Simulation summary

amorphous SiO2 film surface with an areal OH density of 4.1/nm², reaction O-H* + Ru(EtCp)2 → O-Ru(EtCp)* + EtCpH (Ru(EtCp)2 = bis(ethylcyclopentadienyl)ruthenium) at a full inhibitor layer of bis(dimethylamino)dimethylsilane (bound by SiMe2(NMe2)2 + H* → SiC4H12N* + C2H7N; 2.1 per nm²), 1.45 nm² cell, gas at 10 Pa by transition-state theory on rev-vdW-DF2//r2SCAN+rVV10 (remark: not checked against measurements; one patch of a glass that a learned potential made; the slab has a lower form; with estimated vibrations) => Arrhenius parameter E_a for the rate constant from the adsorbed state at 250 °C 3.15 eV, base-10 logarithm of the unimolecular rate constant from the adsorbed state in s⁻¹ at 250 °C -19.3, log10 of the rate constant of the reverse reaction in s⁻¹ at 250 °C 7.1, log10 of the probability of reaction per gas-surface collision at 250 °C -31.4
amorphous Si3N4 with 4.3 NH2 and 4.3 NH per 100 Å² of surface, reaction N-H* + SiMe2(C2H4CF3)(NMe2) → N-SiMe2(C2H4CF3)* + HNMe2 (SiMe2(C2H4CF3)(NMe2) = (dimethylamino)dimethyl(3,3,3-trifluoropropyl)silane), 1.16 nm² cell, gas at 10 Pa by transition-state theory on ωB97M-V//r2SCAN+rVV10 (remark: r2SCAN+rVV10 missed its lab check on sticking probabilities; its edge-sharing tetrahedra may be unusually reactive; one patch of a glass that a learned potential made; the slab has a lower form) => Arrhenius parameter E_a for the rate constant from the adsorbed state at 250 °C 1.41 eV, base-10 logarithm of the unimolecular rate constant from the adsorbed state in s⁻¹ at 250 °C -2.6, log10 of the rate constant of the reverse reaction in s⁻¹ at 250 °C -3.9, log10 of the probability of reaction per gas-surface collision at 250 °C -13.1